Within r²SCAN, the Fe 2p XPS peak of lanthanum iron silicide (LaFeSi2) (No. 63) (reference: LaFePO, in space group 129) is found to have a XPS binding energy referenced to EF of 706.91 eV, a binding energy shift ΔEB of 0.11 eV, an initial-state contribution to the binding energy shift of 0.18 eV and a final-state relaxation component of ΔBE of -0.07 eV.
The O 1s core level of monoclinic BaIrO3 (C2/m) (reference: IrO2, in space group 136) was studied in r²SCAN, where its XPS binding energy referenced to EF equals 529.29 eV, its binding energy shift ΔEB equals -0.71 eV, its initial-state contribution to the binding energy shift equals -0.98 eV and its final-state relaxation component of ΔBE equals 0.27 eV.
Within r²SCAN, the Y 3d XPS peak of Pu2C3-type diyttrium tricarbide (reference: yttrium, in space group 194) is found to have a XPS binding energy referenced to EF of 155.71 eV, a binding energy shift ΔEB of -0.09 eV, an initial-state contribution to the binding energy shift of -0.53 eV and a final-state relaxation component of ΔBE of 0.44 eV.
Within r2SCAN+U, the Sr 3d5/2 XPS peak of strontium niobium vanadium oxide (Sr4Nb3VO12) (No. 229) is found to have a XPS binding energy referenced to EF of 135.25 eV.